First-principles data

Compound; Space group; Functional; ΔEf [eV atom⁻¹]
RhTa2Si2; P4/mbm; r²SCAN+D3(BJ)-ATM; -0.66
Zr2Tl; I4/mmm; DFT (r2SCAN); -0.14